1. Cu$_2$SiTe$_2$Se (Cmc2$_1$): derived from AMSET without the carriers' screening of phonons (r2SCAN's bands fitted to HSE06's, with spin-orbit coupling), and from the phonons' Boltzmann equation (r2SCAN) peak figure of merit with electrons at 600 K for the lattice scaled from 300 K 0.46
2. HgLi$_2$GeTe$_4$ (I-42m), temperature: 600, bands: hse06, carriers: electrons, doping: 19: derived from AMSET without the carriers' screening of phonons (r2SCAN's bands fitted to HSE06's, with spin-orbit coupling), and from the phonons' Boltzmann equation (r2SCAN) peak figure of merit with electrons at 600 K for the lattice scaled from 300 K 0.7